Computed values

Task: estimate the PBE result for CuAu-ordered AlGaN₂ [#115].
Answer: directionally averaged hole effective mass (harmonic mean) 0.519 mₑ

Q: What does LDA give for GeSb₂S₂Te₂ [#160] (+3% biaxial strain parallel to (0001)) (remark: doubtful)?
A: The directionally averaged hole effective mass (harmonic mean) is 0.275 mₑ.

Task: estimate the r2SCAN+rVV10 result for ruthenium tetroxide [#15] (remark: doubtful).
Answer: directionally averaged hole effective mass (harmonic mean) 2.372 mₑ

Q: What does PBEsol give for Pb₄SnTe₅ [#12] (+1% biaxial strain parallel to (100)) (remark: doubtful)?
A: The directionally averaged hole effective mass (harmonic mean) is 0.090 mₑ.

Q: What does optB88-vdW give for Janus SnSSe?
A: The directionally averaged hole effective mass (harmonic mean) is 0.611 mₑ, the Voigt–Reuss–Hill shear modulus is 19.13 GPa, the Young's modulus E in the Hill approximation is 48.34 GPa, the stiffness matrix element C11 is 102.6 GPa and the stiffness matrix element C12 is 29.07 GPa.

Task: estimate the optB88-vdW result for GaAlBN₃ [#156].
Answer: directionally averaged hole effective mass (harmonic mean) 0.628 mₑ

Task: estimate the PBE result for Cd₅ZnS₆ [#146] (-3% biaxial strain parallel to (0001)).
Answer: directionally averaged hole effective mass (harmonic mean) 0.367 mₑ

Q: What does PBEsol give for Cr2O3 [R-3c] (remark: doubtful)?
A: The directionally averaged hole effective mass (harmonic mean) is 2.522 mₑ.

Q: What does PBE give for YSc₃Al₂N₆ [#5] (-2% biaxial strain parallel to (001))?
A: The directionally averaged hole effective mass (harmonic mean) is 0.425 mₑ, the E(ε) − E(0) is 13.54 meV/atom and the direction-averaged in-plane stress σip (positive for tension) is -10.05 GPa.

Task: estimate the PBE+D3(BJ) result for an ultrathin sheet of BiSbSeTe₂.
Answer: directionally averaged hole effective mass (harmonic mean) 0.283 mₑ

Q: What does PBEsol give for La₂GaAlO₆ [#123] (remark: doubtful)?
A: The directionally averaged hole effective mass (harmonic mean) is 0.904 mₑ.

Task: estimate the r²SCAN result for HfGeSi₂O₈ [#143] (remark: doubtful).
Answer: directionally averaged hole effective mass (harmonic mean) 2.388 mₑ